Computed values

Crystal & Case & Theory & Remark & Shortest bond length Mo-Mo [Å] & Longest bond length Mo-Mo [Å] & Bond length Mo-F (to the adsorbate) [Å] \\
\hline
bare Mo(110) slab & surface Mo atom (bonded to 10 Mo, and to F of the adsorbate; 0.1 Å above the adsorbate-free surface's top heavy atom) beside intact adsorbed HF, coverage 0.89 per nm² & r²SCAN+rVV10 & at best metastable, as a reacted form is lower & 2.69 & 3.17 & 2.40 \\